Task: estimate the AM05 result for KGaTe2 (I-42d, tetragonal).
Answer: lowest zone-centre optic mode frequency (negative when imaginary) 32.57 cm-1

Q: What does PET-OMat-S (machine-learned potential) give for InSnSb2 (R-3m, rhombohedral)?
A: The incompressibility is 53 GPa.

Task: estimate the evGW0@PBEsol result for LaPbSbO6 (P312, trigonal) (at 20 GPa).
Answer: computed bandgap energy 4.30 eV

Q: What does PBEsol give for ScZr4Tl (Cmmm, orthorhombic)?
A: The Debye temperature from elastic constants is 244.6 K.

Q: What does rVV10 give for Cu2SnCl6 (R3, rhombohedral) (-3% biaxial strain in the (0001) plane)?
A: The strain-induced change in total energy is 8.853 meV/atom and the avg. in-plane stress (+ = tension) is -2.178 GPa.

Task: estimate the HSE06 result for L21 YPd2Sn (at 10 GPa).
Answer: D(E) averaged from about 0.2 eV below to about 0.2 eV above EF 0.392 states/eV per atom and Fermi-surface average of vF 6.236 10⁵ m/s

Task: estimate the PBEsol result for GaAl3Sb3As (Pmm2, orthorhombic) (-1.5% biaxial strain in the (100) plane).
Answer: average volume per atom 26.9 Å^3/atom

Q: What does PBEsol give for LiNbO3-type ZnTiO3 (R3c) (+1.5% biaxial strain in the (0001) plane)?
A: The strain-induced change in total energy is 5.345 meV/atom and the avg. in-plane stress (+ = tension) is 5.548 GPa.